* barium bismuth oxide (BaBi2O4) in C2/m, No. 12, biaxially strained by +2.4% in the (100) plane: r2SCAN+D3(BJ)-ATM atomic volume 20 Å^3/atom
* magnesium nitride in P63/mmc, No. 194, biaxially strained by -1.5% in the (0001) plane: GGA-PBEsol atomic volume 12 Å^3/atom
* intermetallic SrYAu2Zn2 in P-3m1, No. 164: GGA-PBEsol atomic volume 22 Å^3/atom
* intermetallic Ta4ZrRh in P4/mmm, No. 123: PET-OMat-S (machine-learned potential) atomic volume 18 Å^3/atom